Calculated properties

Q: What does LDA give for B-substituted rutile TiO2 (12-f.u. supercell, 2 B_Ti, 1 oxygen vacancy) (lowest-energy configuration in the search, zero-stress geometry, symmetry P1, a ≤ b along the parent rutile axes) (remark: not checked against measurements; the rutile cell is partly reconstructed; the rutile cell can't hold a distortion that may lower it; the cell is polar, so this may be a frozen ferroelectric's response; undoped rutile TiO2 comes out much too soft; includes local shifts around the defects)?
A: The ionic polarization from formal charges is 23.0 μC/cm².

Task: estimate the r2SCAN result for 3C-SiC (F-43m) with Al on 0.926% of the Si sites (4.5×10²⁰ cm⁻³) (periodic array of neutral dopants, at the undoped r2SCAN lattice) (remark: not checked against measurements).
Answer: mean linear lattice strain if the cell were freed 0.053 %, linear lattice strain per dopant density 1.18 Å³ and theoretical change in the band gap from the dopants' lattice strain alone 0.001 eV

Task: estimate the scalar-relativistic MP2 result for the Li–Mg pair (neutral atoms, isolated) (most stable electronic state found, E = 0 for the dissociated atoms) (remark: not checked against measurements).
Answer: interaction energy (1.2 Å apart) 9.140 eV, interaction energy (1.3 Å apart) 7.218 eV, interaction energy (1.4 Å apart) 5.780 eV, interaction energy (1.5 Å apart) 4.651 eV, interaction energy (1.6 Å apart) 3.742 eV and interaction energy (1.8 Å apart) 2.418 eV

Q: What does harmonic transition-state theory on optB88-vdW//rev-vdW-DF2 give for the reaction Mo((CH3)3CN)* → Mo(CH3C(CH2)(CH3)N)* + H* on Mo(321) (remark: the same calculation in rev-vdW-DF2 missed its lab check on barriers)?
A: The log10 of the forward rate constant in s⁻¹ (200 °C) is 5.2, the log10 of the forward rate constant in s⁻¹ (300 °C) is 6.5, the log10 of the forward rate constant in s⁻¹ (400 °C) is 7.4 and the log10 of the backward rate constant in s⁻¹ (300 °C, per site at unit coverages) is 2.8.

Q: What does r2SCAN+rVV10 give for wurtzite AlN with B on 8.33% of the cation sites and Lu on 8.33% of the cation sites (stress-free, one quasi-random Al40B4Lu4N48 cell, single domain) (remark: not checked against measurements)?
A: The elastic constant C11 is 359 GPa, the elastic constant C12 is 137 GPa, the elastic constant C13 is 122 GPa, the elastic constant C33 is 341 GPa and the elastic constant C44 is 108 GPa.

Task: estimate the PBE0-D3(BJ)//ωB97X-D3(BJ) result for the gas-phase dissociation SiCl2(SMe2) → SiCl2 + Me2S (remark: not checked against measurements).
Answer: bond dissociation energy at 0 K 0.88 eV

Q: What does r2SCAN on r2SCAN+rVV10 geometries give for a C atom (in CH3Al; bonded to 3 H and Al) of reacted AlMe3 (split into CH3Al (on O) and 2 × CH3 (on Al)) on pristine α-Al2O3(0001) (surface concentration Γ = 0.73 nm⁻²) (remark: other products may be lower)?
A: The Bader charge of C (ground state) is -0.77 e, the Bader charge of C (with the core hole, counting its charge) is -1.39 e and the adsorbate's gain of Bader electrons with the core hole (which overstates the charge transfer) is 0.12.

Q: What does r2SCAN give for As on Si's site next to F on O's site in α-quartz SiO2 (space group P3221) (charge -2)?
A: The Bader charge of O (one atom 5.7 Å from the defect's centre) is -1.60 e.